DFT results

a learned potential, on slabs that it relaxed and DFT didn't run on monoclinic LaSmYMgO₅Cl (P2₁/c, no. 14) finished: weighted surface energy ⟨γ⟩ from the Wulff construction (slabs optimised with an ML potential, not with DFT) = 0.57 J/m2, surface area share of the dominant form in the equilibrium morphology (slabs relaxed by ML potential, not DFT) = 66 %, flatness of the Wulff polyhedron based on surface slabs relaxed only with a machine-learned force field = 3.71, elongation of the Wulff polyhedron based on surface slabs relaxed by a machine-learned force field instead of DFT = 1.06, Wulff shape sphericity (MLIP-relaxed slabs, no DFT relaxation) = 0.67
a learned potential, on slabs that it relaxed and DFT didn't run on TbCu2Tl (Fm-3m), face: (1 0 0) finished: weighted surface energy ⟨γ⟩ from the Wulff construction (slabs optimised with an ML potential, not with DFT) = 1.48 J/m2, surface area share of the dominant form in the equilibrium morphology (slabs relaxed by ML potential, not DFT) = 25 %, flatness of the Wulff polyhedron based on surface slabs relaxed only with a machine-learned force field = 1, elongation of the Wulff polyhedron based on surface slabs relaxed by a machine-learned force field instead of DFT = 1, Wulff shape sphericity (MLIP-relaxed slabs, no DFT relaxation) = 0.99, {100} contribution to the surface area of the equilibrium crystal shape (ECS), from slabs optimized with an ML potential rather than DFT = 8 %
a learned potential, on slabs that it relaxed and DFT didn't run on Cd2GeSiAs4 (I-42m), face: (0 0 1) finished: weighted surface energy ⟨γ⟩ from the Wulff construction (slabs optimised with an ML potential, not with DFT) = 0.63 J/m2, surface area share of the dominant form in the equilibrium morphology (slabs relaxed by ML potential, not DFT) = 46 %, flatness of the Wulff polyhedron based on surface slabs relaxed only with a machine-learned force field = 1, elongation of the Wulff polyhedron based on surface slabs relaxed by a machine-learned force field instead of DFT = 1.05, Wulff shape sphericity (MLIP-relaxed slabs, no DFT relaxation) = 0.95, {001} contribution to the surface area of the equilibrium crystal shape (ECS), from slabs optimized with an ML potential rather than DFT = 7 %
a learned potential, on slabs that it relaxed and DFT didn't run on tetragonal Fe₅Ga₂Sb₂ (P4₂/m, no. 84) finished: weighted surface energy ⟨γ⟩ from the Wulff construction (slabs optimised with an ML potential, not with DFT) = 0.94 J/m2, surface area share of the dominant form in the equilibrium morphology (slabs relaxed by ML potential, not DFT) = 35 %, flatness of the Wulff polyhedron based on surface slabs relaxed only with a machine-learned force field = 1, elongation of the Wulff polyhedron based on surface slabs relaxed by a machine-learned force field instead of DFT = 1.31, Wulff shape sphericity (MLIP-relaxed slabs, no DFT relaxation) = 0.93
a learned potential, on slabs that it relaxed and DFT didn't run on tetragonal In₃Bi (I4̄2d, no. 122), face: (0 0 1) finished: weighted surface energy ⟨γ⟩ from the Wulff construction (slabs optimised with an ML potential, not with DFT) = 0.47 J/m2, surface area share of the dominant form in the equilibrium morphology (slabs relaxed by ML potential, not DFT) = 46 %, flatness of the Wulff polyhedron based on surface slabs relaxed only with a machine-learned force field = 1, elongation of the Wulff polyhedron based on surface slabs relaxed by a machine-learned force field instead of DFT = 1.05, Wulff shape sphericity (MLIP-relaxed slabs, no DFT relaxation) = 0.95, {001} contribution to the surface area of the equilibrium crystal shape (ECS), from slabs optimized with an ML potential rather than DFT = 4 %
a learned potential, on slabs that it relaxed and DFT didn't run on Ti2SnO6 (P-31m) finished: weighted surface energy ⟨γ⟩ from the Wulff construction (slabs optimised with an ML potential, not with DFT) = 1.16 J/m2, surface area share of the dominant form in the equilibrium morphology (slabs relaxed by ML potential, not DFT) = 71 %, flatness of the Wulff polyhedron based on surface slabs relaxed only with a machine-learned force field = 1.24, elongation of the Wulff polyhedron based on surface slabs relaxed by a machine-learned force field instead of DFT = 1, Wulff shape sphericity (MLIP-relaxed slabs, no DFT relaxation) = 0.93
a learned potential, on slabs that it relaxed and DFT didn't run on hexagonal Cs₂Ir₃Sb₃ (P6₃/mcm, no. 193), face: (0 0 1) finished: weighted surface energy ⟨γ⟩ from the Wulff construction (slabs optimised with an ML potential, not with DFT) = 0.52 J/m2, surface area share of the dominant form in the equilibrium morphology (slabs relaxed by ML potential, not DFT) = 59 %, flatness of the Wulff polyhedron based on surface slabs relaxed only with a machine-learned force field = 2.74, elongation of the Wulff polyhedron based on surface slabs relaxed by a machine-learned force field instead of DFT = 1, Wulff shape sphericity (MLIP-relaxed slabs, no DFT relaxation) = 0.75, {001} contribution to the surface area of the equilibrium crystal shape (ECS), from slabs optimized with an ML potential rather than DFT = 59 %
a learned potential, on slabs that it relaxed and DFT didn't run on trigonal Bi₂Ni₆O₉ (P3̄, no. 147) finished: weighted surface energy ⟨γ⟩ from the Wulff construction (slabs optimised with an ML potential, not with DFT) = 0.31 J/m2, surface area share of the dominant form in the equilibrium morphology (slabs relaxed by ML potential, not DFT) = 78 %, flatness of the Wulff polyhedron based on surface slabs relaxed only with a machine-learned force field = 6.44, elongation of the Wulff polyhedron based on surface slabs relaxed by a machine-learned force field instead of DFT = 1, Wulff shape sphericity (MLIP-relaxed slabs, no DFT relaxation) = 0.54
a learned potential, on slabs that it relaxed and DFT didn't run on tetragonal ScV₂O₄ (I4₁/amd, no. 141) finished: weighted surface energy ⟨γ⟩ from the Wulff construction (slabs optimised with an ML potential, not with DFT) = 1.27 J/m2, surface area share of the dominant form in the equilibrium morphology (slabs relaxed by ML potential, not DFT) = 62 %, flatness of the Wulff polyhedron based on surface slabs relaxed only with a machine-learned force field = 1.02, elongation of the Wulff polyhedron based on surface slabs relaxed by a machine-learned force field instead of DFT = 1, Wulff shape sphericity (MLIP-relaxed slabs, no DFT relaxation) = 0.83
a learned potential, on slabs that it relaxed and DFT didn't run on tetragonal Rb₂HgSe₂ (I4/mmm, no. 139) finished: weighted surface energy ⟨γ⟩ from the Wulff construction (slabs optimised with an ML potential, not with DFT) = 0.17 J/m2, surface area share of the dominant form in the equilibrium morphology (slabs relaxed by ML potential, not DFT) = 62 %, flatness of the Wulff polyhedron based on surface slabs relaxed only with a machine-learned force field = 1.22, elongation of the Wulff polyhedron based on surface slabs relaxed by a machine-learned force field instead of DFT = 1, Wulff shape sphericity (MLIP-relaxed slabs, no DFT relaxation) = 0.80
a learned potential, on slabs that it relaxed and DFT didn't run on orthorhombic Zr₆GeBiN₂ (Pmmn, no. 59) finished: weighted surface energy ⟨γ⟩ from the Wulff construction (slabs optimised with an ML potential, not with DFT) = 1.78 J/m2, surface area share of the dominant form in the equilibrium morphology (slabs relaxed by ML potential, not DFT) = 27 %, flatness of the Wulff polyhedron based on surface slabs relaxed only with a machine-learned force field = 1.27, elongation of the Wulff polyhedron based on surface slabs relaxed by a machine-learned force field instead of DFT = 1.18, Wulff shape sphericity (MLIP-relaxed slabs, no DFT relaxation) = 0.93
a learned potential, on slabs that it relaxed and DFT didn't run on cubic BaHgZn₃Te₅ (P2₁3, no. 198) finished: weighted surface energy ⟨γ⟩ from the Wulff construction (slabs optimised with an ML potential, not with DFT) = 0.40 J/m2, surface area share of the dominant form in the equilibrium morphology (slabs relaxed by ML potential, not DFT) = 45 %, flatness of the Wulff polyhedron based on surface slabs relaxed only with a machine-learned force field = 1, elongation of the Wulff polyhedron based on surface slabs relaxed by a machine-learned force field instead of DFT = 1, Wulff shape sphericity (MLIP-relaxed slabs, no DFT relaxation) = 0.95